First-principles data

| Formula | Symmetry | Case | Theory | Result | expt. |
|---|---|---|---|---|---|
| (100) WTa₂ surface | #69 | thickness t = 8.1 Å | DFT (PBEsol) | electron work function 3.96 eV | - |
| InGaAlAs3 | Imm2 | - | DFT (PBEsol) | wavenumber of the lowest-lying optical phonon at the Brillouin zone centre (negative if imaginary) 56.53 1/cm | - |
| WS₂ (tungsten(IV) sulfide) | - | neutral S-on-W antisite (SW) in a sheet, supercell size: 36 atoms | hybrid DFT (HSE06) | ionisation energy 5.57 eV | - |
| K2TaNbO6 | P4/mmm | - | DFT (LDA) | a 3.960 angstrom; cell length c 7.919 angstrom | - |
| tetragonal zirconium(IV) oxide | - | - | HSE06@PBE | computed Eg 6.10 eV | band gap 5.8 eV (tetragonal) |
| SiGe | #156 | Sb on the Ge site (SbGe) (site 1 of 3), 1 in every 12 substituted | SevenNet-l3i5 (machine-learned potential) | substitutional energy 0.72 eV | - |
| Si₄Ge₃Sn | #156 | neutral Si-site vacancy (VSi) (next to 4 Ge), supercell size: 32 atoms | DFT (PBE) | DOS within ~0.4 eV of EF 0.172 states/eV per atom | - |
| (110) zinc-blende aluminum monophosphide surface | #216 | thickness t = 3.9 Å | DFT (LDA) | ionisation energy 6.20 eV | - |
| InI | Cmcm | (001) surface, 7.0 Å film | DFT (PBE) | γ_surf 0.13 J/m2 | - |
| TaLu₃O₇ | #63 | - | MACE-MPA-0 (machine-learned potential) | volume per atom 12.7 Å³/atom | - |
| (112̄0) GaIn₂As₃ surface | #156 | thickness t = 6.3 Å | PET-MAD-S 1.6 (machine-learned potential) | γ_surf 0.62 J/m2 | - |
| Al5PAs4 | R3m | - | DFT (PBE) | computed Eg 1.43 eV | - |